Si2CN4 (space group Aea2), Ca on Si's site by DD-RSH-CAM → zero-phonon line for electron capture in charge state -1 4.79 eV, d_FC (electron capture, initial charge state -1) 1.29 eV, mean phonon energy ħω for electron capture at q = -1 97 meV, classical ΔE_b for nonradiative electron capture at charge -1 2.35 eV, peak photon energy emitted if electron capture by the -1 charge state is radiative 3.49 eV, PL FWHM (300 K, electron capture, initial charge -1) 0.85 eV
reaction Rh(acac)(cod)* → Rh(cyclo[CCH2CH2CHCHCH2CH2CH])(acac)* + H* on Rh(211) precovered with 7.9 O per nm², 1.78 nm² cell, acac: acetylacetonate, cod: 1,5-cyclooctadiene by harmonic transition-state theory on r2SCAN+rVV10//rev-vdW-DF2 (remark: the same calculation in rev-vdW-DF2 missed its lab check on clean surfaces' barriers; the surface itself rearranges; any barrier to entering the layer is left out; the slab's lower magnetic state isn't used; may be too fast, as any rise to the separated fragments isn't counted) → base-10 logarithm of the reaction probability per incident gas molecule at 300 °C, if not blocked by the layer 0.0
a-ZrO2/a-Al2O3 stack, Al atom (bonded to 5 O at 1.78 to 1.96 Å; 3.5 Å from the defect's centre; 2.3 Å into the amorphous Al2O3 from the interface) at interstitial H (charge +1; 1.8 Å into the amorphous Al2O3 from the interface) in a stack by PBEsol ΔSCF on HSE06 geometries (remark: atoms' shifts narrowly missed their lab check; one small model of the interface; the frozen core made Al's shifts 12% off in test molecules) → Al 2p CLS vs. mean BE inside defect-free a-Al2O3 0.35 eV, initial-state Al 2p CLS vs. the mean line of the defect-free a-Al2O3 interior 0.47 eV, Al 2p final-state shift, referenced to the mean peak position in the interior of the pristine amorphous Al2O3 -0.12 eV
vacant O site near the boundary between non-crystalline SiO2 and non-crystalline InGaZnO4 (model 2), 1.8 Å into the amorphous SiO2 from interface 1, total charge 0, reaction: among the atoms of Si-Si + NH3, a step that breaks Si-H and N-H and forms Si-H and N-H by RPBE (remark: one path at one site in one model; only one step of a longer route, starting from an intermediate; not checked against measurements) → E_IS − E(site⁰) − E(NH3, gas) -0.52 eV, formation energy of the final state from the neutral site and gas-phase NH3 -0.52 eV